{"formula": "gas-phase protonolysis Ir(acac)(cod) + HCOOH → Ir(HCOO)(cod) + Hacac", "case": "Hacac: acetylacetone (enol), acac: acetylacetonate, cod: 1,5-cyclooctadiene", "xc": "ωB97M-V//ωB97X-D3(BJ)", "Eckart tunneling factor at the highest transition state (100 °C)": 1, "Eckart tunneling factor at the highest transition state (200 °C)": 1, "Eckart tunneling factor at the highest transition state (300 °C)": 1, "Eckart tunneling factor at the highest transition state (400 °C)": 1}
{"formula": "α-cristobalite SiO2(101) with 4.9 single silanols per nm²", "case": "reaction O-H* + SiF4 → O-SiF3* + HF (first ligand exchange), 1.63 nm² cell", "xc": "transition-state theory on RPBE//r2SCAN+rVV10", "remark": "r2SCAN+rVV10 missed its lab check on barriers", "log10 of the rate of crossing the barrier in s⁻¹ (from the gas at 1 Torr, per free site, 100 °C)": -17.1, "log10 of the rate of crossing the barrier in s⁻¹ (from the gas at 1 Torr, per free site, 200 °C)": -13.4, "log10 of the rate of crossing the barrier in s⁻¹ (from the gas at 1 Torr, per free site, 300 °C)": -11.0, "log10 of the rate of crossing the barrier in s⁻¹ (from the gas at 1 Torr, per free site, 400 °C)": -9.2}
{"formula": "amorphous In-Zn oxide (In:Zn = 1:3)", "case": "O atom (bonded to 4 Zn; 2.66 Å from the defect) at an O vacancy with one H 2.5 Å away (charge -1; as H on metal; the missing O was bonded to 1 In and 3 Zn; the metals nearest to the vacant site are Zn at 1.5 Å, Zn at 1.7 Å, In at 2.1 Å, Zn at 2.1 Å and Zn at 3.1 Å)", "xc": "LAK on r2SCAN geometries", "remark": "such values missed their lab check; a learned potential made the glass; it may ionize in a larger cell; metals trap two of the electrons, and in HSE06 such forms are almost never as stable as charge +1", "quadrupole coupling C_Q of ¹⁷O [MHz]": -1.21}
{"formula": "hydroxylated m-HfO₂(-111) (2.3 terminal OH nm⁻², 2.3 bridging OH nm⁻²)", "case": "reaction O-H* + MgCp2 → O-Mg(C5H5)* + CpH (first ligand exchange), lateral cell size 1.31 nm²", "xc": "r2SCAN+rVV10", "remark": "other bonds change too", "change in the cell's outward dipole (at the transition state, from the surface before the step) [e Å]": 0.24, "Hirshfeld charge of the reacting H atom (at the transition state) [e]": 0.09, "Hirshfeld charge of the reacting Mg atom (at the transition state) [e]": 0.48}
{"formula": "B at the coincidence interface of Ru(0001) with two sheets of graphene", "case": "solute on the most compressed Ru site, 0.82 nm² per solute atom, 13:16 surface-cell match, 13.9° rotation, graphene strain -1% and -1%", "xc": "r2SCAN+rVV10", "remark": "not checked against measurements; an idealized interface, with no sites tried inside the graphene", "segregation energy from an interstitial site in bulk Ru (negative if bound) [eV]": -0.44}
{"formula": "cubic gallium phosphide", "case": "Au_Ga center, charge +1, spin 3/2, about Td symmetry, nucleus: P with 3 Ga at 2.36 to 2.37 Å and 1 Au at 2.42 Å, 2.42 Å from the atom with the most spin, mean of 4 alike", "xc": "DD-PBE0 on HSE06 geometries", "remark": "the ground state is unsure; the isotropic part lacks core polarization", "isotropic ³¹P hyperfine coupling a [MHz]": 37.1, "axial ³¹P hyperfine coupling b (A∥ = a + 2b) [MHz]": 28.7}
{"formula": "h-BN", "sg": "P63/mmc", "case": "B on N's site, at the measured lattice, charge -1, spin 1/2, about C3v symmetry, nucleus: B with 3 B at 1.57 Å, part of the defect and with the most spin", "xc": "r2SCAN on HSE06 geometries", "remark": "in a test radical the isotropic part was over 25% off the all-electron value", "isotropic ¹¹B hyperfine coupling a [MHz]": 42.2, "axial ¹¹B hyperfine coupling b (A∥ = a + 2b) [MHz]": 25.3}
{"formula": "monoclinic zirconia", "case": "N_O center, 3-fold Zr-coordinated O site, mean distance 2.09 Å, total magnetic moment 1 μB for q = 0 and 0 μB for q = -1, metastable configuration for q = -1", "xc": "HSE", "remark": "one charge is never the lowest (negative U); the host also self-traps holes; such barriers missed their lab check, and real ones can be far lower", "classical capture barrier from the configuration-coordinate curves (hole capture at charge -1) [eV]": 0.20, "Marcus capture barrier (hole capture at charge -1) [eV]": 0.17}
{"formula": "outward diffusion of B at the Al-terminated Al3Ti(110) surface", "case": "1.4 B atoms/nm², from its most stable site 2.15 to 5 Å deep to that up to 2.15 Å deep", "xc": "rev-vdW-DF2 + harmonic transition-state theory", "remark": "not checked against measurements", "log10 of the rate constant in s⁻¹ (200 °C)": 1.4, "log10 of the rate constant in s⁻¹ (300 °C)": 3.4, "log10 of the rate constant in s⁻¹ (400 °C)": 4.8}
{"formula": "precursor complex in the gas-phase ligand metathesis of MoCl₅ with Al(C₂H₅)₃ giving Mo(C₂H₅)Cl₄ and Al(C₂H₅)₂Cl", "case": "total electron spin 1/2", "xc": "PW6B95-D3(BJ)//ωB97X-D3(BJ)", "remark": "not checked against measurements", "enthalpy at 298 K relative to the separated reactants [kJ/mol]": -45.9}
{"formula": "bare rutile TiO2(110)", "case": "ordered monolayer of the thiol C6H5F9S (R-SH → RS* + H*, R = 1H,1H,2H,2H-perfluorohexyl, H* on a surface anion)", "xc": "optB88-vdW on rev-vdW-DF2 geometries", "remark": "not checked against measurements; sensitive to the slab's thickness; a small difference, which magnifies errors", "reaction energy per added molecule (on going from 2.09 to 2.61 per nm², negative if favourable) [eV]": -1.2}
{"formula": "Ar at the bcc Mo Σ17 (530)[001] symmetric tilt grain boundary", "case": "one solute per 0.87 nm² of boundary area", "xc": "RPBE", "remark": "only its sign in r2SCAN was checked against measurements", "Rice-Wang change in the work of separation per solute atom (negative if embrittling) (solute at its most stable site on either fracture surface) [eV]": -6.55}
{"formula": "wurtzite gallium nitride", "sg": "P6₃mc", "case": "(Mg_Ga + Cd_Ga) complex, charge 0, spin 1, about Cs symmetry, nucleus: Ga with 4 N at 1.93 to 1.96 Å, 5.2 Å from the atom with the most spin", "xc": "HSE", "quadrupole coupling eQVzz/h of ⁶⁹Ga [MHz]": 11.0, "field-gradient asymmetry η": 0.42, "net spin on the atom (in its Voronoi cell) [electrons]": -0.004, "net s spin on the atom (in its PAW sphere) [electrons]": -0.005, "net p spin on the atom (in its PAW sphere) [electrons]": -0.007, "net d spin on the atom (in its PAW sphere) [electrons]": 0.009}
{"formula": "Mo3Al", "sg": "Pm-3n", "case": "Mg migration by the vacancy mechanism, on Mo's site, paired with a vacancy of Mo, rich limits set by the pure elements or spontaneous vacancies, ignoring other compounds", "xc": "optB86b-vdW on r2SCAN geometries", "remark": "the same calculation in r2SCAN missed its lab check; an upper bound; diffusion in real samples may be far faster", "activation energy of diffusion with equilibrium vacancies (Mo-rich) [eV]": 5.83, "activation energy of diffusion with equilibrium vacancies (Al-rich) [eV]": 5.53}
{"formula": "amorphous ternary oxide containing indium and gallium in a mole ratio of 1 to 5", "case": "In atom (bonded to 6 O; to 5 O without the defect; 2.49 Å from the defect) at an O vacancy (charge +2; the missing O was bonded to 1 In and 2 Ga; nearest metals Ga at 2.1 Å, Ga at 2.4 Å, In at 2.5 Å, Ga at 3.6 Å and Ga at 3.6 Å)", "xc": "LAK on r2SCAN geometries", "remark": "such values missed their lab check, which had only other elements; a learned potential made the glass; includes a lasting rearrangement of the glass", "quadrupole coupling C_Q of ¹¹⁵In [MHz]": -272}
{"formula": "C", "sg": "Fd-3m", "case": "Mn on C's site, net spin 2 μB at charge +1 and 1 μB at charge 0", "xc": "HSE", "remark": "such energies were too low in their lab check", "vertical emission energy if radiative (electron capture at charge +1) [eV]": 3.84, "vertical photoionization energy (electron release from charge 0) [eV]": 3.95, "vertical emission energy if radiative (hole capture at charge 0) [eV]": 1.34, "vertical photoionization energy (hole release from charge +1) [eV]": 1.45}